r2SCAN+rVV10 run on rock-salt HoS(100) covered by tetragonal TaO2(110) finished: work of separation = 2.10 J/m^2, shortest nearest-neighbour distance across the interface = 2.17 Å, CPD = 2.29 eV
r2SCAN+rVV10 run on cubic ZnS(110) covered by B2 TbMg(110) finished: shortest nearest-neighbour distance across the interface = 2.77 Å, interface dipole potential = -0.484 eV
r2SCAN+rVV10 run on tetragonal ZnSnP2(110) covered by orthorhombic ScGe(010) (remark: this method failed a lab check: work of separation) finished: work of separation = 1.64 J/m^2
r2SCAN+rVV10 run on Ag(001) on rutile-type TiO2(101) (remark: this method failed a lab check: a work of adhesion's change between two substrates) finished: work of separation = 0.830 J/m^2, interfacial work of adhesion (bounded above by 2γ of the metal) = 0.826 J/m^2, wetting angle θ = 111 deg